Calculations on Mg2HgZnS4 in I-42m (+0.75% shear strain between [100] and [001]) with GLLB-SC yield an electron effective mass m* of 0.24 m_e.